{"formula": "YAg6Al4", "sg": "P-6m2", "xc": "r²SCAN", "cell parameter a [Å]": 7.390, "c [Å]": 4.221}
{"formula": "BaScAgS₂Se", "sg": "No. 63", "case": "(110) surface plane, d_slab = 3.8 Å", "xc": "vdW-DF-C09", "remark": "doubtful: it includes the strain energy of another functional's geometry", "surface energy [J m-2]": 0.88}